First-principles data

According to r2SCAN, the neutral oxygen vacancy (V$_{\mathrm{O}}$) in Nb$_3$Ba$_4$O$_{10}$ (I4/mmm) (O-rich) has a defect formation energy of 6.4 eV.

According to r2SCAN, the neutral oxygen vacancy (V$_{\mathrm{O}}$) in Nb$_3$CaO$_6$ (Immm) (O-rich) has a defect formation energy of 5.6 eV.

According to r2SCAN, the neutral oxygen vacancy (V$_{\mathrm{O}}$) in PdLaKO$_3$ (C2/m) (O-rich) has a defect formation energy of 3.1 eV.

At the HSE06+D3 level, the neutral sulfur vacancy (V$_{\mathrm{S}}$) in Bi$_2$Ge$_2$S$_5$ (P$\bar{3}$m1) (S-rich) shows a defect formation energy of 1.6 eV.

According to r2SCAN, a neutral O vacancy in AlTaO4 (Cmmm) (O-rich) has a defect formation energy of 5.9 eV.

At the r2SCAN level, the neutral carbon vacancy (V$_{\mathrm{C}}$) in Nb$_2$HfC$_2$ (R3m) (C-rich) shows a defect formation energy of 2.4 eV.

At the r2SCAN level, the neutral oxygen vacancy (V$_{\mathrm{O}}$) in AlBiO$_3$ (Pcca) (O-rich) shows a defect formation energy of 4.7 eV.

At the r2SCAN+rVV10 level, the neutral sulfur vacancy (V$_{\mathrm{S}}$) in orthorhombic tin monosulfide (Pnma) (S-rich) shows a defect formation energy of 2.5 eV.

According to r2SCAN, the neutral iron vacancy (V$_{\mathrm{Fe}}$) in Fe$_8$MnTa$_3$ (R3m) (Fe-rich) has a defect formation energy of 2.5 eV.

According to r2SCAN+rVV10, the neutral silver vacancy (V$_{\mathrm{Ag}}$) in SnAg$_3$Se$_4$ (I$\bar{4}$2m) (Ag-rich) has a defect formation energy of 1.0 eV.

At the r2SCAN level, the neutral oxygen vacancy (V$_{\mathrm{O}}$) in strontium gallium tantalate (I4/m) (O-rich) shows a defect formation energy of 6.0 eV.

According to r2SCAN, the neutral indium vacancy (V$_{\mathrm{In}}$) in Sn$_2$InNa (P2$_1$2$_1$2$_1$) (In-rich) has a defect formation energy of 2.4 eV.

At the PBE0 level, the neutral oxygen vacancy (V$_{\mathrm{O}}$) in beta-lithium arsenate (O-rich) shows a defect formation energy of 3.4 eV.

At the r2SCAN+rVV10 level, a neutral Sn vacancy in Cs3AgSn4 (Pmmn) (Sn-rich) shows a defect formation energy of 1.8 eV.

According to r2SCAN, a neutral Ni monovacancy (V_Ni) in NdNi2Si2 (#139) (Ni-rich) has a defect formation energy of 1.7 eV.

According to HSE06+D3, a neutral Se vacancy in Bi3InSe6 (R3m) (Se-rich) has a defect formation energy of 2.0 eV.